CaMg$_8$Sr$_3$ (space group P3m1) was studied in DFT (PBEsol), where its density equals 2.315 g/cm³, its mean distance to the nearest neighbour equals 3.304 Å, its lattice constant a equals 6.363 Å, its lattice constant c equals 10.17 Å, its mean distance from Sr to its 16 nearest neighbours equals 3.749 Å and its mean distance from Ca to its 16 nearest neighbours equals 3.731 Å.
A two-dimensional crystal of I-Cu$_2$S$_4$W (4 layers) was studied in r²SCAN+D3(BJ), where its ionization potential equals 5.88 eV.